3C-silicon carbide [F-43m, cubic], nickel at the carbon position, neutral, defect concentration 1 × 10²⁰ cm⁻³ by HSE06 (partly with r2SCAN force constants) + T-matrix and Boltzmann transport (remark: the same calculation in r2SCAN missed its lab check; from a small supercell, whose images affect the defect strongly) -> mean phonon-defect scattering rate from the force-constant change alone (2 THz) 7.7 ns⁻¹, mean phonon-defect scattering rate from the force-constant change alone (3 THz) 250 ns⁻¹, mean phonon-defect scattering rate from the force-constant change alone (4 THz) 210 ns⁻¹, mean phonon-defect scattering rate from the force-constant change alone (6 THz) 280 ns⁻¹, mean phonon-defect scattering rate from the force-constant change alone (8 THz) 190 ns⁻¹, mean phonon-defect scattering rate from the force-constant change alone (12 THz) 130 ns⁻¹